compound & space group & system & theory & closest ruthenium–phosphorus distance, charge state -2 [Å] & displacement of Ru from the lattice site in charge state -2 [Å] \\
\hline
InAl3P4 & P-43m & ruthenium incorporated on the aluminum sublattice (Ru_{Al}), ordered phase of the alloy & HSE & 2.36 & 0.01 \\